Compound; Space group; Case; Method; Remark; Result
cubic CaF2; -; Cu on the Ca site (CuCa), 1 in 16; DFT (PBEsol); -; "total spin moment per cell 1 Bohr magnetons; maximum spin magnetic moment on a single atom 0.746 Bohr magnetons"
TiV2NbO8; Pm; S on the O site (S_{O}) (site 4 of 8), 1 in 16; HISS; -; "total spin moment per cell 4 Bohr magnetons; maximum spin magnetic moment on a single atom 1.385 Bohr magnetons"
Li3IrO4; P-1; neutral O vacancy (VO) (next to 1 Ir and 5 Li), 32-atom cell; AM05; doubtful: the moment doesn't fit the electron count, so bands are partly filled on this k-mesh; "total spin moment per cell 0.845 Bohr magnetons; maximum spin magnetic moment on a single atom 0.873 Bohr magnetons"
Zr2MoCu; Fm-3m; vanadium on the Mo site, 1 in 8; DFT (PBEsol); doubtful; total spin moment per cell 0.696 Bohr magnetons
ThIn2PbTe4; P2/m; Br substituting for Te (next to 3 In, 2 Pb and 1 Th), 1 in 16; r2SCAN+rVV10; doubtful: the moment doesn't fit the electron count, so bands are partly filled on this k-mesh; "total spin moment per cell 0.833 Bohr magnetons; maximum spin magnetic moment on a single atom 0.138 Bohr magnetons"
orthorhombic SrSnO3; Pnma; Ag substituting for Sr, 1 in 8; DFT (PBEsol); -; "total spin moment per cell 1 Bohr magnetons; maximum spin magnetic moment on a single atom 0.349 Bohr magnetons"
rhombohedral graphite (C); -; Li on a lattice site (LiC), 1 in 50; PBEsol+SOC; doubtful: the moment doesn't fit the electron count, so bands are partly filled on this k-mesh; "total spin moment per cell 2.06 Bohr magnetons; maximum spin magnetic moment on a single atom 0.316 Bohr magnetons; magnitude of the largest atomic orbital magnetic moment 0.000 Bohr magnetons"
pyrochlore Ca2Sb2O7; -; neutral Ca-on-Sb antisite defect (CaSb), 44-atom cell; DFT (PBEsol); -; "total spin moment per cell 3 Bohr magnetons; maximum spin magnetic moment on a single atom 0.485 Bohr magnetons"
K3Ta2NbO9; Cmmm; neutral F interstitial (F_{i}), 30-atom cell; r2SCAN meta-GGA; -; "total spin moment per cell 1 Bohr magnetons; maximum spin magnetic moment on a single atom 0.692 Bohr magnetons"
Hg3Zn3SeTe5; Pm; Au on the Hg site (AuHg) (site 3 of 3), 1 in 6; r2SCAN meta-GGA; doubtful: the moment doesn't fit the electron count, so bands are partly filled on this k-mesh; "total spin moment per cell 0.630 Bohr magnetons; maximum spin magnetic moment on a single atom 0.086 Bohr magnetons"
ordered Sn0.5Ge0.5O2; C2/m; neutral Ge vacancy (VGe), 36-atom cell; DFT (PBEsol); -; "total spin moment per cell 4 Bohr magnetons; maximum spin magnetic moment on a single atom 0.574 Bohr magnetons"
cubic spinel CdIn2O4; -; Mg on the In site (MgIn), 25% Mg; r2SCAN meta-GGA; -; "total spin moment per cell 1 Bohr magnetons; maximum spin magnetic moment on a single atom 0.139 Bohr magnetons"
ordered AgBr0.75I0.25; I-42m; neutral I vacancy (VI), 32-atom cell; RS-DDH; doubtful; total spin moment per cell 1 Bohr magnetons
Mg3Sn5O8; P4mm; Ga on the Sn site (GaSn) (site 1 of 4), 1 in 10; DFT-LDA; -; "total spin moment per cell 0.925 Bohr magnetons; maximum spin magnetic moment on a single atom 0.188 Bohr magnetons"
Gd2S3; Pnma; Se on the S site (SeS) (site 3 of 3), 1 in 24; DFT (PBEsol); -; "total spin moment per cell 112 Bohr magnetons; maximum spin magnetic moment on a single atom 6.926 Bohr magnetons"
MgCuP; F-43m; neutral Cu-on-Mg antisite, 24-atom cell; SCAN; doubtful; "total spin moment per cell 0.407 Bohr magnetons; maximum spin magnetic moment on a single atom 0.030 Bohr magnetons"